Compound	Space group	Case	Functional	Remark	Result	measured
TiSn₂Se₆	C2/m, no. 12	-	vdW-DF2	-	mean density of states in a window of roughly ±0.2 eV centred on EF 0.431 states/eV per atom	-
Al₃PtBa	I4mm, no. 107	using the BaPtSi₃ cell parameters	DFT (PBEsol)	-	minimum optical phonon frequency ω_min at the Γ point (imaginary modes negative) 77.05 1/cm	-
chalcopyrite InAuTe₂	-	-	r2SCAN meta-GGA	without LO-TO splitting	highest Γ-point phonon frequency 164 1/cm	-
TiZrGe	I4/mmm, no. 139	-	r²SCAN+rVV10	-	mean density of states in a window of roughly ±0.2 eV centred on EF 0.938 states/eV per atom	-
PbGe₄SSe₄	R3m, no. 160	-	DFT (PBEsol)	-	volume per atom 23 Å³ per atom	-
CuAuZn₂	P4/mmm, no. 123	-	r2SCAN meta-GGA	-	density 11.56 g/cc; mean nearest-neighbour distance 2.600 Å; cell parameter a 3.102 Å; c 5.843 Å; avg. NN distance at the Zn site (12 neighbors) 2.755 Å	-
stannite-type SnCdCu₂Te₄	-	[001] axis strained uniaxially by -1.6%	r2SCAN meta-GGA	-	cell parameter a 6.292 Å; c 12.17 Å; density 5.984 g/cc; mean nearest-neighbour distance 2.642 Å; d_min(Te–first shell) 2.583 Å; largest Te–ligand distance in the first coordination shell 2.837 Å	unstrained SnCdCu2Te4 (tetragonal, I-42m): a = 6.198, c = 12.256 Å, density = 6.1318 g/cm³ (calculated from lattice parameters, X-ray diffraction)
Al₃CuAgLa	P6̄m2, no. 187	-	LAK	doubtful: it includes the strain energy of another functional's geometry	ΔEf -0.4 eV per atom	-
Sr5CaSn2O2	I4/mmm	-	r2SCAN meta-GGA	-	highest zone-center phonon frequency of the computed cell 338.8 1/cm; mixing energy relative to Ca₃SnO and Sr₃SnO in the Pm3̄m structure 12.02 meV per atom	-
BiSbO₄	I4₁/a, no. 88	-	PET-OMat-S+D3(BJ) (machine-learned potential)	doubtful: the cell is unstable against strain in DFT	C11 192.6 GPa; C12 141.7 GPa; C13 77.95 GPa; C33 160.5 GPa; C44 23.05 GPa	-
SrMg2Bi2	I4/mmm	+2% biaxial strain in the (001) plane, other dimensions held	HSE06 hybrid DFT	-	mean nearest-neighbour distance 3.138 Å; d_min(Sr–first shell) 3.784 Å; largest Sr–ligand distance in the first coordination shell 3.784 Å	-
Zn₃Mg₂S₃Te₂	R3m, no. 160	-	DFT (PBEsol)	-	harmonic mean of the directional hole effective masses 0.289 m_e	-
GaW₂C	R3m, no. 160	-	HSE06 hybrid DFT	-	volume per atom 13 Å³ per atom	-
Mo₂W₂Te₅SSe₂	Pm, no. 6	-	PBEsol+DMFT	-	largest lasting magnetic moment of any d shell in the paramagnetic regime 0.067 μ_B; largest instantaneous d-shell magnetic moment 1.780 μ_B	-
AlGa₂ZnCa	I4̄m2, no. 119	-1.5% equibiaxial strain in (001)	BEEF-vdW	-	volume per atom 20 Å³ per atom	-
W₅Ti₂	R3̄m, no. 166	-	PET-OMAD-S (machine-learned potential)	without LO-TO splitting	highest Γ-point phonon frequency 271 1/cm	-